Calculated properties

Task: estimate the LC-ωPBE-D3(BJ)/SMD//B3LYP-D4 result for the rupture of the silicon-silicon bond of SiH2-SiH2 by the aqueous HF2⁻ anion in the SiH2(SiH2)5 ring used to model amorphous silicon (associative attack at 1 molar etchant, with 3 more water molecules included explicitly) (remark: this method missed its lab check).
Answer: Gibbs free energy of the reactant complex relative to the separated reactants at 25 °C 28.2 kJ/mol, free energy of TS1 with respect to the isolated reactants at 25 °C (Si–F formation with 2 H transfers) 76.3 kJ/mol, free energy of intermediate 1 (adduct) at 25 °C with respect to the separated reactants 69.0 kJ/mol, G_rel of intermediate 2 after bond scission and attachment of a new group to the center (25 °C, reference: separated reactants) 112.9 kJ/mol, Gibbs energy ΔG of transition state 3 (involving 2 hydrogen transfers) at 25 °C referenced to the reactants at infinite separation 118.9 kJ/mol and G(product complex) − G(separated reactants) at 25 °C -39.6 kJ/mol

Q: What does ωB97M-V/C-PCM//B3LYP-D4 give for the aqueous cleavage of the Si-O bond of Si(OH)-O at a corner of the cube Si8O12, whose other corners bear H (a cluster model of SiO2) by F⁻ (associative attack at 1 molar etchant, with 3 more water molecules included explicitly) (remark: this method missed its lab check)?
A: The Gibbs free energy of the reactant complex relative to the separated reactants at 25 °C is 18.2 kJ/mol, the ΔG‡(TS1) vs. separated reactants (Si–F formation, 25 °C) is 43.9 kJ/mol and the Gibbs energy of the addition intermediate at 25 °C measured from the isolated reactants is 20.2 kJ/mol.

Q: What does r²SCAN-D4/SMD//B3LYP-D4 give for the splitting of the Si–Br bond in Si(SiH3)3–Br (a cluster mimicking Si after halogen-based etching) by molecular water under aqueous conditions (in neat water with 4 additional explicit waters, associative route) (remark: this method missed its lab check)?
A: The Gibbs free energy of the reactant complex relative to the separated reactants at 25 °C is 26.6 kJ/mol, the Gibbs energy of the addition intermediate at 25 °C measured from the isolated reactants is 13.4 kJ/mol and the G(product complex) − G(separated reactants) at 25 °C is -17.9 kJ/mol.

Q: What does DLPNO-CCSD(T)/CBS//B3LYP-D4 plus ωB97M-V/SMD solvation give for the breaking of the Si-O bond in a cluster model of SiO2, SiF3-OSiH3, on reaction with F⁻ in the aqueous phase (no extra explicit H2O, [etchant] = 1 M, associative mechanism) (remark: this method missed its lab check; with so few waters the separated reactants lie too high, so the etchant seems too reactive)?
A: The Gibbs free energy of the reactant complex relative to the separated reactants at 25 °C is 17.4 kJ/mol, the Gibbs energy of the addition intermediate at 25 °C measured from the isolated reactants is -114.3 kJ/mol and the G(product complex) − G(separated reactants) at 25 °C is 28.0 kJ/mol.

Q: What does ωB97M-V/C-PCM//B3LYP-D4 give for the cleavage of the Si–O bond by aqueous HF2⁻ in the Si(OH)2F-OSi(OH)3 cluster model of SiO2 (no extra explicit H2O, [etchant] = 1 M, associative mechanism) (remark: this method missed its lab check; with so few waters the separated reactants lie too high, so the etchant seems too reactive)?
A: The Gibbs free energy of the reactant complex relative to the separated reactants at 25 °C is -15.7 kJ/mol, the ΔG‡(TS1) vs. separated reactants (Si–F formation, 25 °C) is 5.1 kJ/mol, the Gibbs energy of the addition intermediate at 25 °C measured from the isolated reactants is -12.4 kJ/mol, the Gibbs energy of the Si–O cleavage/H-transfer transition state TS2 at 25 °C relative to the reactants at infinite separation is 21.8 kJ/mol and the G(product complex) − G(separated reactants) at 25 °C is -33.2 kJ/mol.

Q: What does r²SCAN-D4/SMD//B3LYP-D4 give for Si–N bond cleavage by aqueous H2F3⁻ in the silicon nitride cluster model Si(NH2)(OH)2-NHSiH3 (associative attack at 1 molar etchant, with 3 more water molecules included explicitly) (remark: this method missed its lab check)?
A: The Gibbs free energy of the reactant complex relative to the separated reactants at 25 °C is -12.7 kJ/mol, the ΔG‡(TS1) vs. separated reactants (Si–F formation, 25 °C) is 4.5 kJ/mol, the free energy of intermediate 1 (adduct) at 25 °C with respect to the separated reactants is -50.0 kJ/mol, the free energy of the hydrogen-transfer transition state TS2 with respect to the isolated reactants at 25 °C is -21.9 kJ/mol, the ΔG(IM2) relative to isolated reactants (adduct, T = 25 °C) is -45.4 kJ/mol and the G(TS3, Si-N breaking) − ΣG(isolated reactants) at 25 °C is -21.4 kJ/mol.

Task: estimate the ωB97M-V/SMD//B3LYP-D4 result for the reaction of F⁻ and NH4⁺ with GeH(GeH3)2-GeH3 in water breaking the Ge-Ge bond (cluster model of Ge) (microsolvated by 3 additional H2O, c(preassociated etchant) = 1 mol/L, direct path without an adduct) (remark: this method missed its lab check).
Answer: Gibbs free energy of the reactant complex relative to the separated reactants at 25 °C 24.3 kJ/mol, G_rel of the intermediate after bond scission and attachment of a new group to the center (25 °C, reference: separated reactants) 144.3 kJ/mol, Gibbs free energy of TS2 (Ge–O bond formation with H transfer) relative to the separated reactants at 25 °C 158.4 kJ/mol and G(product complex) − G(separated reactants) at 25 °C 70.9 kJ/mol

Q: What does PBE0-D3(BJ)/SMD//B3LYP-D4 give for the cleavage of the Si–Ge bond by aqueous HF2⁻ in the Si(OH)2F-GeH3 cluster model of SiGe (associative attack at 1 molar etchant, with 3 more water molecules included explicitly) (remark: this method missed its lab check)?
A: The Gibbs free energy of the reactant complex relative to the separated reactants at 25 °C is 9.4 kJ/mol, the ΔG‡(TS1) vs. separated reactants (Si–F formation, 25 °C) is 32.0 kJ/mol, the free energy of intermediate 1 (adduct) at 25 °C with respect to the separated reactants is 15.9 kJ/mol, the Gibbs free energy of TS2 (Si–Ge bond cleavage) relative to the separated reactants at 25 °C is 46.0 kJ/mol, the G_rel of intermediate 2 after bond scission and attachment of a new group to the center (25 °C, reference: separated reactants) is 12.9 kJ/mol and the Gibbs energy ΔG of transition state 3 (involving 3 hydrogen transfers) at 25 °C referenced to the reactants at infinite separation is 16.0 kJ/mol.

Task: estimate the r²SCAN-D4/SMD//B3LYP-D4 result for the breaking of the Ge-O bond in a cluster model of GeO2, Ge(OH)3-OGe(OH)3, on reaction with F⁻ in the aqueous phase (associative attack at 1 molar etchant, with 6 more water molecules included explicitly) (remark: this method missed its lab check).
Answer: Gibbs free energy of the reactant complex relative to the separated reactants at 25 °C -17.5 kJ/mol, ΔG‡(TS1) vs. separated reactants (Ge–F formation, 25 °C) -1.4 kJ/mol, Gibbs energy of the addition intermediate at 25 °C measured from the isolated reactants -27.0 kJ/mol, Gibbs free energy of TS2 (Ge–O bond cleavage) relative to the separated reactants at 25 °C 21.1 kJ/mol and G(product complex) − G(separated reactants) at 25 °C -12.3 kJ/mol

Task: estimate the PBE0-D3(BJ)/SMD//B3LYP-D4 result for aqueous cleavage of the Si-C bond of Si(OH)2F-CH2SiH3 (a cluster model of SiC or SiCO) by two HF molecules (3 additional explicit water molecules, 1 M preassociated etchant, associative pathway) (remark: this method missed its lab check).
Answer: Gibbs free energy of the reactant complex relative to the separated reactants at 25 °C 17.7 kJ/mol, ΔG‡(TS1) vs. separated reactants (Si–F formation, 25 °C) 56.6 kJ/mol, free energy of intermediate 1 (adduct) at 25 °C with respect to the separated reactants 33.8 kJ/mol, ΔG(TS2) vs. separated reactants (Si–F formation, 3 H transfers, 25 °C) 109.5 kJ/mol, ΔG(IM2) relative to isolated reactants (adduct, T = 25 °C) 37.2 kJ/mol and Gibbs energy of the third transition state relative to the separated reactants (Si-C breaking and H transfer, 25 °C) 143.8 kJ/mol

Q: What does ωB97M-V/SMD//B3LYP-D4 give for the cleavage of the Si–O bond by aqueous HF2⁻ in the Si(GeH3)3-OH cluster model of SiGe (associative attack at 1 molar etchant, with 3 more water molecules included explicitly) (remark: this method missed its lab check)?
A: The Gibbs free energy of the reactant complex relative to the separated reactants at 25 °C is 19.8 kJ/mol, the free energy of TS1 with respect to the isolated reactants at 25 °C (Si–F formation with 2 H transfers) is 49.4 kJ/mol, the Gibbs energy of the addition intermediate at 25 °C measured from the isolated reactants is 37.8 kJ/mol and the G(product complex) − G(separated reactants) at 25 °C is 0.2 kJ/mol.

Task: estimate the r²SCAN-D4/SMD//B3LYP-D4 result for the aqueous cleavage of the Si-O bond of Si(OH)3-OSi(OH)2F (a cluster model of SiO2) by F⁻ (3 further explicit waters, etchant at 1 mol/L, associative path) (remark: this method missed its lab check).
Answer: Gibbs free energy of the reactant complex relative to the separated reactants at 25 °C -19.9 kJ/mol, ΔG‡(TS1) vs. separated reactants (Si–F formation, 25 °C) 22.5 kJ/mol, Gibbs energy of the addition intermediate at 25 °C measured from the isolated reactants -0.9 kJ/mol, Gibbs free energy of TS2 (Si–O bond cleavage) relative to the separated reactants at 25 °C 33.4 kJ/mol and G(product complex) − G(separated reactants) at 25 °C 5.8 kJ/mol

Task: estimate the LC-ωPBE-D3(BJ)/SMD//B3LYP-D4 result for the reaction of SiF3-SiH3 with H2O2/NH3 in water (Si-Si bond oxidation, silicon cluster model) (extra explicit H2O: 3, etchant: 1 M and preassociated, oxidation: multistep) (remark: this method missed its lab check).
Answer: Gibbs free energy of the reactant complex relative to the separated reactants at 25 °C 31.6 kJ/mol, ΔG‡(TS1) vs. separated reactants (Si–O formation, 25 °C) 36.2 kJ/mol, free energy of intermediate 1 (adduct) at 25 °C with respect to the separated reactants 29.2 kJ/mol, ΔG(IM2) relative to isolated reactants (adduct, T = 25 °C) -16.3 kJ/mol, Gibbs free energy of TS3 relative to separated reactants, Si-O formation with Si-Si and O-O cleavage and H transfer, at 25 °C 39.7 kJ/mol and G(product complex) − G(separated reactants) at 25 °C -566.1 kJ/mol

Q: What does PBE0-D3(BJ)/SMD//B3LYP-D4 give for the aqueous cleavage of the Si-O bond of Si(OH)3-OSi(OH)2F (a cluster model of SiO2) by OH⁻ (3 further explicit waters, etchant at 1 mol/L, associative path) (remark: this method missed its lab check)?
A: The Gibbs free energy of the reactant complex relative to the separated reactants at 25 °C is -48.3 kJ/mol, the free energy of TS1 with respect to the isolated reactants at 25 °C (Si–O formation with 2 H transfers) is 19.5 kJ/mol, the Gibbs energy of the addition intermediate at 25 °C measured from the isolated reactants is -4.3 kJ/mol, the Gibbs free energy of TS2 (Si–O bond cleavage) relative to the separated reactants at 25 °C is 13.9 kJ/mol and the G(product complex) − G(separated reactants) at 25 °C is -30.9 kJ/mol.

Q: What does ωB97M-V/C-PCM//B3LYP-D4 give for Si–N bond cleavage in SiF3-NHCH3 (a cluster model of SiCN) by HF together with H3O⁺ in aqueous solution (3 additional explicit water molecules, 1 M preassociated etchant, associative pathway) (remark: this method missed its lab check)?
A: The Gibbs free energy of the reactant complex relative to the separated reactants at 25 °C is 38.1 kJ/mol, the free energy of intermediate 1 (adduct) at 25 °C with respect to the separated reactants is -36.3 kJ/mol, the ΔG(IM2) relative to isolated reactants (adduct, T = 25 °C) is -69.1 kJ/mol, the TS3 free energy vs. free reactants (H transfer with Si-N bond rupture, 25 °C) is 8.8 kJ/mol and the G(product complex) − G(separated reactants) at 25 °C is -110.6 kJ/mol.

Task: estimate the r²SCAN-D4/SMD//B3LYP-D4 result for the aqueous Ga(OH)F(H2O)-OGa(OH)2(H2O) + H3PO4 reaction (Ga–O cleavage, Ga2O3 cluster model) (3 additional explicit waters, etchant concentration 1 mol/L, via initial coordination of the entering group to the metal) (remark: this method missed its lab check; includes the metal's uptake of water; the metal may hold too few waters; forms with a further bridge, which can be much lower, were left out).
Answer: Gibbs free energy of the reactant complex relative to the separated reactants at 25 °C -68.1 kJ/mol, ΔG‡(TS1) vs. separated reactants (Ga–O formation, 25 °C) -33.5 kJ/mol, ΔG(INT) relative to isolated reactants (bond unbroken, new metal-bound group other than H₂O, T = 25 °C) -78.7 kJ/mol, Gibbs free energy of TS2 (Ga–O bond cleavage) relative to the separated reactants at 25 °C -26.6 kJ/mol and G(product complex) − G(separated reactants) at 25 °C -72.4 kJ/mol

Task: estimate the ωB97M-V/C-PCM//B3LYP-D4 result for the aqueous cleavage of the Si-Si bond of SiF3-SiH2BH3⁻ (a cluster model of boron-doped silicon) by HF (3 further explicit waters, etchant at 1 mol/L) (remark: this method missed its lab check).
Answer: Gibbs free energy of the reactant complex relative to the separated reactants at 25 °C 29.8 kJ/mol and G(product complex) − G(separated reactants) at 25 °C -93.5 kJ/mol

Task: estimate the LC-ωPBE-D3(BJ)/SMD//B3LYP-D4 result for the reaction of SiF3-SiH3 with H2O2/HCl in water (Si-Si bond oxidation, silicon cluster model) (extra explicit H2O: 3, etchant: 1 M and preassociated, oxidation: multistep) (remark: this method missed its lab check).
Answer: Gibbs free energy of the reactant complex relative to the separated reactants at 25 °C 23.8 kJ/mol, Gibbs energy of the addition intermediate at 25 °C measured from the isolated reactants 50.8 kJ/mol, G(TS2) − G(separated reactants), 2 Si–O bonds form, Si–Si breaks, O–O breaks, 25 °C 76.2 kJ/mol and G(product complex) − G(separated reactants) at 25 °C -509.1 kJ/mol

Task: estimate the ωB97M-V/SMD//B3LYP-D4 result for the aqueous oxidation of the Si-Sb bond of SiH2(OH)-SbH2 (a cluster model of antimony-doped silicon) by H2O2 with NH3 (extra explicit H2O: 3, etchant: 1 M and preassociated, oxidation: multistep) (remark: this method missed its lab check).
Answer: Gibbs free energy of the reactant complex relative to the separated reactants at 25 °C 23.1 kJ/mol, ΔG‡(TS1) vs. separated reactants (Si–O formation, 25 °C) 48.4 kJ/mol, free energy of intermediate 1 (adduct) at 25 °C with respect to the separated reactants 29.8 kJ/mol, G_rel of intermediate 2 after bond scission and attachment of a new group to the center (25 °C, reference: separated reactants) 11.6 kJ/mol, Gibbs energy of the third transition state relative to the separated reactants (Sb-O forms, O-O breaks and H transfer, 25 °C) 30.3 kJ/mol and G(product complex) − G(separated reactants) at 25 °C -414.9 kJ/mol

Task: estimate the PBE0-D3(BJ)/SMD//B3LYP-D4 result for H3PO4-mediated Si–O bond hydrolysis in Si(GeH3)3–OH (SiGe cluster model) in water (associative attack at 1 molar etchant, with 3 more water molecules included explicitly) (remark: this method missed its lab check).
Answer: Gibbs free energy of the reactant complex relative to the separated reactants at 25 °C 7.4 kJ/mol, free energy of TS1 with respect to the isolated reactants at 25 °C (Si–O formation with 2 H transfers) 79.9 kJ/mol, Gibbs energy of the addition intermediate at 25 °C measured from the isolated reactants 76.7 kJ/mol, ΔG_TS2 (Si-O breaking + 2 H transfers, T = 25 °C, relative to the free reactants) 78.9 kJ/mol and G(product complex) − G(separated reactants) at 25 °C 11.0 kJ/mol

Task: estimate the PBE0-D3(BJ)/SMD//B3LYP-D4 result for the cleavage of the Sc–O bond by aqueous HF2⁻ in the Sc(OH)F(H2O)-OSc(OH)2(H2O) cluster model of Sc2O3 (3 additional explicit waters, etchant concentration 1 mol/L, via initial coordination of the entering group to the metal) (remark: this method missed its lab check; includes the metal's uptake of water; the metal may hold too few waters; forms with a further bridge, which can be much lower, were left out).
Answer: Gibbs free energy of the reactant complex relative to the separated reactants at 25 °C -62.2 kJ/mol, ΔG‡(TS1) vs. separated reactants (Sc–F formation, 25 °C) -45.4 kJ/mol and G(INT3) − G(separated reactants) at 25 °C with the bond intact and a new non-water group bound to the metal -91.6 kJ/mol

Task: estimate the PBE0-D3(BJ)/SMD//B3LYP-D4 result for the cleavage of the Si–N bond by aqueous HF2⁻ in the SiF3-NHSi(CH3)3 cluster model of SiCN (associative attack at 1 molar etchant, with 3 more water molecules included explicitly) (remark: this method missed its lab check).
Answer: Gibbs free energy of the reactant complex relative to the separated reactants at 25 °C 30.8 kJ/mol, free energy of intermediate 1 (adduct) at 25 °C with respect to the separated reactants -6.0 kJ/mol, ΔG‡ of TS2 (2 H transfers) measured from the separated reactants at 25 °C 6.0 kJ/mol, ΔG(IM2) relative to isolated reactants (adduct, T = 25 °C) -10.5 kJ/mol, TS3 free energy referenced to the free reactants (Si-O bond making, 25 °C) -4.4 kJ/mol and relative free energy ΔG of the adduct INT3 at 25 °C with the separated reactants as reference -36.3 kJ/mol

Task: estimate the ωB97M-V/C-PCM//B3LYP-D4 result for Ti–O bond cleavage in Ti(OH)2F-OTi(OH)3 (a cluster model of TiO2) by HF together with H3O⁺ in aqueous solution (microsolvated by 3 additional H2O, c(preassociated etchant) = 1 mol/L, entering ligand first adds to the metal center) (remark: this method missed its lab check; includes the metal's uptake of water; the metal may hold too few waters; forms with a further bridge, which can be much lower, were left out).
Answer: Gibbs free energy of the reactant complex relative to the separated reactants at 25 °C -63.6 kJ/mol, first transition-state free energy with respect to infinitely separated reactants (titanium–fluorine bond formation and hydrogen transfer, 25 °C) -45.4 kJ/mol, ΔG(INT) relative to isolated reactants (bond unbroken, new metal-bound group other than H₂O, T = 25 °C) -116.2 kJ/mol, Gibbs free energy of TS2 (Ti–O bond cleavage) relative to the separated reactants at 25 °C -41.3 kJ/mol and G(product complex) − G(separated reactants) at 25 °C -73.0 kJ/mol

Task: estimate the LC-ωPBE-D3(BJ)/SMD//B3LYP-D4 result for the aqueous oxidation of the Si-Sb bond of SiH2(OH)-SbH2 (a cluster model of antimony-doped silicon) by peracetic acid with HF (3 additional explicit water molecules, 1 M preassociated etchant, single-step oxidation) (remark: this method missed its lab check).
Answer: Gibbs free energy of the reactant complex relative to the separated reactants at 25 °C 15.9 kJ/mol, Gibbs energy of the transition state relative to the separated reactants (Si-O forms, Sb-O forms, Si-Sb breaks, O-O breaks and 5 H transfers, 25 °C) 73.2 kJ/mol and G(product complex) − G(separated reactants) at 25 °C -432.2 kJ/mol

Task: estimate the PBE0-D3(BJ)/SMD//B3LYP-D4 result for the aqueous cleavage of the Si-O bond of Si(OH)3-OSiH3 (a cluster model of SiO2) by H3PO4 (4 further explicit waters, etchant at 1 mol/L, associative path) (remark: this method missed its lab check).
Answer: Gibbs free energy of the reactant complex relative to the separated reactants at 25 °C 13.5 kJ/mol, Gibbs energy of the addition intermediate at 25 °C measured from the isolated reactants 46.4 kJ/mol, Gibbs energy of the Si–O cleavage/H-transfer transition state TS2 at 25 °C relative to the reactants at infinite separation 62.1 kJ/mol and G(product complex) − G(separated reactants) at 25 °C 19.7 kJ/mol

Task: estimate the ωB97M-V/SMD//B3LYP-D4 result for the NH3-assisted oxidation by H2O2 in water of the Si-Ge bond in a SiH(OH)2-GeH3 cluster representing SiGe (extra explicit H2O: 3, etchant: 1 M and preassociated, oxidation: multistep) (remark: this method missed its lab check).
Answer: Gibbs free energy of the reactant complex relative to the separated reactants at 25 °C 22.4 kJ/mol, first transition-state free energy with respect to infinitely separated reactants (silicon–oxygen bond formation and hydrogen transfer, 25 °C) 42.1 kJ/mol, Gibbs energy of the addition intermediate at 25 °C measured from the isolated reactants 27.4 kJ/mol, Gibbs energy of the second transition state relative to the separated reactants, Ge-O forms, Si-Ge breaks, O-O breaks and 2 H transfers, 25 °C 51.9 kJ/mol and G(product complex) − G(separated reactants) at 25 °C -444.9 kJ/mol

Task: estimate the PBE0-D3(BJ)/SMD//B3LYP-D4 result for the HF-assisted oxidation by H2O2 in water of the Ge-Si bond in a GeH3-SiH3 cluster representing SiGe (extra explicit H2O: 3, etchant: 1 M and preassociated, oxidation: multistep) (remark: this method missed its lab check).
Answer: Gibbs free energy of the reactant complex relative to the separated reactants at 25 °C 22.0 kJ/mol, relative Gibbs energy of the intermediate (bond unbroken, 25 °C, separated reactants = 0) 103.4 kJ/mol, Gibbs energy of the second transition state relative to the separated reactants (Ge-O forms, Ge-Si breaks, O-O breaks and 2 H transfers, 25 °C) 113.6 kJ/mol and G(product complex) − G(separated reactants) at 25 °C -394.9 kJ/mol

Q: What does LC-ωPBE-D3(BJ)/SMD//B3LYP-D4 give for the cleavage of the Si–Ge bond by aqueous HF2⁻ in the SiH2(GeH3)-GeH3 cluster model of SiGe (no extra explicit H2O, [etchant] = 1 M, associative mechanism) (remark: this method missed its lab check; with so few waters the separated reactants lie too high, so the etchant seems too reactive)?
A: The Gibbs free energy of the reactant complex relative to the separated reactants at 25 °C is 26.8 kJ/mol, the ΔG‡(TS1) vs. separated reactants (Si–F formation, 25 °C) is 82.4 kJ/mol, the free energy of intermediate 1 (adduct) at 25 °C with respect to the separated reactants is 66.9 kJ/mol, the Gibbs free energy of TS2 (Si–Ge bond cleavage) relative to the separated reactants at 25 °C is 86.7 kJ/mol, the G_rel of intermediate 2 after bond scission and attachment of a new group to the center (25 °C, reference: separated reactants) is 77.1 kJ/mol and the Gibbs free energy of TS3 (H transfer) relative to the separated reactants at 25 °C is 73.3 kJ/mol.

Q: What does LC-ωPBE-D3(BJ)/SMD//B3LYP-D4 give for the aqueous cleavage of the Si-C bond of Si(OH)F2-CH3 (a cluster model of a low-k organosilicate) by F⁻ with NH4⁺ (3 further explicit waters, etchant at 1 mol/L, its parts already together, associative path) (remark: this method missed its lab check)?
A: The Gibbs free energy of the reactant complex relative to the separated reactants at 25 °C is 16.5 kJ/mol, the ΔG‡(TS1) vs. separated reactants (Si–F formation, 25 °C) is 37.1 kJ/mol, the free energy of intermediate 1 (adduct) at 25 °C with respect to the separated reactants is 17.2 kJ/mol, the ΔG(TS2) vs. separated reactants (Si–O formation, 2 H transfers, 25 °C) is 128.9 kJ/mol, the ΔG(IM2) relative to isolated reactants (adduct, T = 25 °C) is 117.7 kJ/mol and the Gibbs energy ΔG of transition state 3 (involving 2 hydrogen transfers) at 25 °C referenced to the reactants at infinite separation is 128.7 kJ/mol.

Task: estimate the LC-ωPBE-D3(BJ)/SMD//B3LYP-D4 result for H2O2 oxidation of the Si-Si bond in SiH3-SiH3, a cluster model of silicon, in water (1 extra explicit H2O, etchant concentration 1 mol/L, one-step oxidative route) (remark: this method missed its lab check).
Answer: Gibbs free energy of the reactant complex relative to the separated reactants at 25 °C 28.0 kJ/mol, Gibbs energy barrier ΔG‡ from separated reactants, Si-Si and O-O rupture with 2 Si-O bonds formed, 25 °C 150.0 kJ/mol and G(product complex) − G(separated reactants) at 25 °C -467.7 kJ/mol

Q: What does r²SCAN-D4/SMD//B3LYP-D4 give for the aqueous cleavage of the Si-As bond of SiH2(OH)-AsH2 (a cluster model of arsenic-doped silicon) by acid hydrolysis with H3O⁺ (associative attack at 1 molar etchant, with 3 more water molecules included explicitly) (remark: this method missed its lab check; probably too high, as the hydronium must stay beside the bond)?
A: The Gibbs free energy of the reactant complex relative to the separated reactants at 25 °C is 27.5 kJ/mol, the relative Gibbs energy of transition state 1 with respect to the separated reactants, 2 H transfers, at 25 °C is 72.8 kJ/mol, the Gibbs energy at 25 °C of intermediate 1 (bond not yet cleaved) with respect to the infinitely separated reactants is 63.1 kJ/mol, the ΔG(IM2) relative to isolated reactants (adduct, T = 25 °C) is 41.7 kJ/mol and the G(product complex) − G(separated reactants) at 25 °C is -28.1 kJ/mol.

Task: estimate the r²SCAN-D4/SMD//B3LYP-D4 result for the aqueous Ga(NH2)2(NH3)-NHGa(NH2)2(NH3) + H3PO4 reaction (Ga–N cleavage, GaN cluster model) (3 additional explicit waters, etchant concentration 1 mol/L, via initial coordination of the entering group to the metal) (remark: this method missed its lab check; includes the metal's uptake of water; the metal may hold too few waters; forms with a further bridge, which can be much lower, were left out).
Answer: Gibbs free energy of the reactant complex relative to the separated reactants at 25 °C -267.8 kJ/mol, ΔG‡(TS1) vs. separated reactants (Ga–O formation, 25 °C) -248.6 kJ/mol, ΔG(INT) relative to isolated reactants (bond unbroken, new metal-bound group other than H₂O, T = 25 °C) -295.1 kJ/mol, Gibbs free energy of TS2 (Ga–N bond cleavage) relative to the separated reactants at 25 °C -252.8 kJ/mol and G(product complex) − G(separated reactants) at 25 °C -298.6 kJ/mol